First-principles data

PET-MAD-S 1.6 (machine-learned potential) run on alpha-LiBO2, -1.5% equibiaxial strain in (001), other strain components zero finished: energy relative to the unstrained cell = 3.789 meV/atom, mean in-plane stress, positive in tension = -4.471 GPa
DFT-PBE run on Y2GeSiO7 in Pm, under biaxial strain of -1% in the (001) plane finished: energy relative to the unstrained cell = 1.775 meV/atom, mean in-plane stress, positive in tension = -2.014 GPa
PET-OMat-S (machine-learned potential) run on ZnAl6SiN8 in Pm, +1.5% equibiaxial strain in (010), other strain components zero finished: energy relative to the unstrained cell = 6.697 meV/atom, mean in-plane stress, positive in tension = 6.486 GPa
DFT-PBE run on ordered In0.75Al0.25Sb in Pm, +2% [100] uniaxial strain finished: energy relative to the unstrained cell = 2.408 meV/atom, uniaxial stress, positive in tension = 1.126 GPa